{"formula": "α-quartz SiO2(0001) with 9.7 geminal silanols per nm²", "case": "etch step (*O)SiF3 + HF(g) + H2O(g) → *OH + H2O(g) + SiF4(g) (HF breaking the last Si-O back bond, with H2O as the proton's relay; once the site has reacted with 1 HF), 1.44 nm² cell", "xc": "r2SCAN+rVV10", "zero-point correction to the activation barrier (from an intermediate) [eV]": -0.01, "zero-point contribution to the energy of the transition state above the separated reactants [eV]": 0.18, "ZPE correction to the coadsorption energy of the two reactant molecules before reaction [eV]": 0.18, "zero-point energy correction to the reaction energy, from separated reactants to separated products [eV]": 0.08}